- SrPtH<sub>3</sub> (No. 15): DD-r2SCANH with spin-orbit coupling calculated E<sub>g</sub> 2.3 eV
- NaSr<sub>2</sub>SbO (No. 123): r2SCAN+rVV10 volume 24 Å³/atom
- HgTiSe<sub>2</sub> (No. 164): r2SCAN+rVV10 volume 24 Å³/atom
- Cd<sub>4</sub>As<sub>2</sub>Br<sub>3</sub> (No. 205): r2SCAN+rVV10 calculated E<sub>g</sub> 1.4 eV
- Li2PrGaS4 (I-42m): HSE06 (remark: 4f levels left out) calculated direct gap E<sub>g</sub>^dir 3.09 eV, bandgap calculated with spin–orbit coupling (SOC) 3.02 eV
- LiMgMn<sub>2</sub>GeAs (No. 129): r²SCAN largest atomic magnetic moment 3.80 μB, saturation magnetisation μ_0M_s 0.00 T, abs(P(E<sub>F</sub>)) 0.00 %, ferromagnetic stabilization energy relative to the lowest competing magnetic order -294 meV per magnetic atom
- trisodium niobate (Na<sub>3</sub>NbO<sub>4</sub>) (No. 12): HSE06 calculated E<sub>g</sub> 5.6 eV
- BaTeO3 (R3c): r²SCAN hydrostatic piezoelectric charge coefficient 5.2 pC/N, lowest principal piezoelectric d coefficient (E ∥ polar axis) 1.3 pC/N, largest shear component of the piezoelectric tensor d<sub>ij</sub> 55.0 pC/N, highest piezoelectric coupling k² for thickness-shear vibration 23.9 %
- Li<sub>2</sub>BaSiTe<sub>4</sub> (No. 121): HSE06 calculated direct gap E<sub>g</sub>^dir 1.36 eV
- ordered In<sub>0.5</sub>GaAl<sub>0.5</sub>BiSb (No. 25): r²SCAN theoretical density 6.11 g/cc, decomposition energy (negative if stable) 23 meV per atom, E<sub>coh</sub> 2.79 eV/atom, total DOS at the Fermi energy 0.00 per eV per atom
- tetraarsenic trisulfide (As<sub>4</sub>S<sub>3</sub>) (No. 160): r2SCAN+rVV10 formation energy from the elements -0.1 eV/atom
- LaGa<sub>2</sub>N<sub>3</sub> (No. 36): r²SCAN volume 14 Å³/atom
- Zr7S8 (Fm-3m): r²SCAN magnetization M 0.0 μB/atom
- Ag3Ge2Si3P6 (I-43m), (111) surface: r2SCAN+rVV10 (remark: may be polar) surface energy γ 1.3 J m⁻²
- CaHf<sub>3</sub>Pt<sub>3</sub>CuSn<sub>3</sub>Sb (No. 160): r²SCAN volume 22 Å³/atom
- TaO2Br (P4/mmm): r²SCAN theoretical density 5.81 g/cc, decomposition energy (negative if stable) 25 meV per atom, E<sub>coh</sub> 6.22 eV/atom
- Ti<sub>3</sub>HgCd (No. 107): PBEsol magnetization M 0.0 μB/atom
- AlVO<sub>2</sub>(OH)<sub>2</sub> (No. 12): HSE06 calculated E<sub>g</sub> 3.1 eV
- TiRe<sub>4</sub>N<sub>3</sub> (No. 187): Meep, on r2SCAN wire-grid PER at 365 nm 58.2 dB, transmission of the wire grid at 365 nm 59 %
- Fe<sub>5</sub>Sn (No. 164): r²SCAN theoretical density 8.38 g/cc, decomposition energy (negative if stable) 52 meV per atom, E<sub>coh</sub> 4.37 eV/atom, total DOS at the Fermi energy 0.56 per eV per atom
- Zr<sub>4</sub>S<sub>5</sub> (No. 12): r²SCAN reflectance contrast between polarisations at 633 nm 4 points, average interband ε<sub>2</sub> from 800 to 2500 nm 23.9, mean absorption cross section per unit volume of a small sphere in water at wavelengths from 700 to 1350 nm 3.4 μm² per μm³, mean absorption cross section per unit volume of a small sphere in water at wavelengths from 400 to 700 nm 31.2 μm² per μm³
- SrThAs2 (Fd-3m), temperature: 300, grain: 50: r2SCAN+rVV10 lattice thermal conductivity along the most conductive direction at 300 K (BTE, r2SCAN) 6.65 W m⁻¹ K⁻¹, direction-averaged phonon thermal conductivity of the isotopically pure crystal at 300 K from the Boltzmann transport equation with r2SCAN 6.70 W m⁻¹ K⁻¹, r2SCAN BTE 4ph share of heat-carrying phonon scattering at T = 300 K 6.8 %, κ-weighted median phonon MFP (r2SCAN, BTE, 300 K) 67.4 nm, phononic thermal conductivity κ<sub>ph</sub> parallel to the crystallographic a axis at 300 K from the BTE at the r2SCAN level 6.65 W m⁻¹ K⁻¹, lattice contribution to the thermal conductivity along b at 300 K (Boltzmann transport, r2SCAN meta-GGA) 6.65 W m⁻¹ K⁻¹
- Sc<sub>2</sub>RhIr (No. 123), (101) slab: PBEsol surface energy γ 2.1 J m⁻²
- Ge<sub>4</sub>Mo<sub>3</sub>N<sub>9</sub> (No. 194): r²SCAN lowest of the three principal plasma energies 0.00 eV, ratio of the second-largest to the largest principal plasma energy 1, planar-surface α<sub>s</sub> 70 %, visible light transmittance of a film 200 nm thick 2 %, Q<sub>LSP</sub> (−ε′/ε″) at 555 nm 0.00, reflectance at 555 nm 33 %